Crystal; Symmetry; Method; Remark; Formation energy from the elements [eV per atom]
CaAs; P-62m; PBEsol; -; -1.1
tetragonal PbSn2ZnS4; P4mm; HSE06; doubtful: it includes the strain energy of another functional's geometry; -0.4